Simulation summary

crystal  symmetry  system  theory  remark  result
ZnSn2PbS4  #8  +3% biaxial strain in the (100) plane, other dimensions held  r2SCAN+SOC  -  calculated energy gap 1.55 eV
ordered HfSi0.5Ge0.5  #38  -  HSE  -  calculated energy gap 0.00 eV
MnPtCaSi2  #119  -  GGA-PBEsol  without LO-TO splitting  top zone-centre optical mode 377 cm-1
VRbF6  #166  -  HSE  -  heat of formation -2.96 eV/atom
Cu5Pd3  #65  +2.4% uniaxial strain along [001]  SevenNet-0 (machine-learned potential)  doubtful: it relaxed to a cell whose proportions differ from the given one's by over 8%; without LO-TO splitting  top zone-centre optical mode 219 cm-1
HgCdMg2S2Se2  #25  +3% biaxial strain in the (010) plane, other dimensions held  r²SCAN  -  lowest zone-center optical phonon frequency (negative if imaginary) 32.07 cm-1; orientationally averaged electronic relative permittivity εr,∞ 5.532; long-wavelength index of refraction (isotropic average) 2.352
BaSrOsH6  F-43m  -  GGA-PBEsol  -  longitudinal wave velocity of the polycrystalline aggregate 3.729 km s⁻¹; transverse elastic wave velocity in the polycrystal 2.033 km s⁻¹; Debye temperature (elastic) 286.8 K
Na4Be4AsP3  I4mm  -  r²SCAN  -  low-frequency dielectric constant 12.1
ZnHg2BeTe4  #160  -1.2% biaxial strain in the (10-10) plane  GGA-PBEsol  -  V/N 29.2 Å³/atom
Sn4SSeTe2  #166  on the lattice of Pb4SSeTe2  HSE  -  calculated minimum direct band gap 0.283 eV
PrNi2SiGe  Cmcm  -  HSE  not the ground state  calculated energy gap 0.00 eV
ordered In0.75Al0.25As  #160  -  HISS  -  V/N 26.5 Å³/atom
Cu2PdLa  #160  -  HSE  without LO-TO splitting  top zone-centre optical mode 201 cm-1
In  #63  -  GGA-PBEsol  without LO-TO splitting  top zone-centre optical mode 122 cm-1
CdCa4SrS6  #12  -  AM05  -  mh* (harmonic average over directions) 0.561 m_e
Hg2ZnSe3  P3m1  at 4 GPa  SOGGA  without LO-TO splitting  top zone-centre optical mode 236 cm-1
TaZr2Se4Te2  #12  -  GGA-PBEsol  -  mass density 6.790 g cm⁻³; avg. NN distance rNN 2.664 Å; lattice parameter along the a axis 14.24 Å; b lattice parameter 3.655 Å; unit-cell parameter c 9.378 Å; β (conventional cell) 110.6 °
Be3Fe  #123  +1.6% uniaxial strain along [110], other dimensions held  HSE  not the ground state; doubtful: it relaxed to a cell whose proportions differ from the given one's by over 8%  calculated energy gap 0.00 eV
HgZn4STe4  R3m  -  r²SCAN  -  calculated energy gap 0.25 eV
Pt2SnHfSe8  #10  -  TASK  -  CBM effective mass 0.41 m_e
Al2RhIr  #225  -  r²SCAN  -  V/N 13.3 Å³/atom
IrRbS2  #166  -  SOGGA  -  incompressibility 79 GPa
PbSi5C2  #38  -  r²SCAN  -  heat of formation 0.46 eV/atom
Zn3HgS2Se2  #6  -  MACE-MPA-0 (machine-learned potential)  -  V/N 23.6 Å³/atom
NiPdSb  #216  -  DFT-LDA  -  calculated energy gap 0.00 eV
VMnFeSn  F-43m  -  RPA@r2SCAN  -  heat of formation -0.09 eV/atom
Zn2WTi3  #123  -  r2SCAN+SOC  -  V/N 15.6 Å³/atom
CsAuClF2  C2/m  -  PBEsol+D3(BJ)  -  calculated energy gap 0.91 eV
BeCaBaSb2  #36  at 1 GPa  r²SCAN  -  lowest zone-center optical phonon frequency (negative if imaginary) 55.11 cm-1
RuPbTeO6  #149  at 10 GPa  r²SCAN  -  V/N 13.0 Å³/atom
OsMnSi4  #123  -  HSE  -  lowest zone-center optical phonon frequency (negative if imaginary) 97.45 cm-1
MgIn2  Cmmm  -  vdW-DF3-opt1  -  V/N 23.8 Å³/atom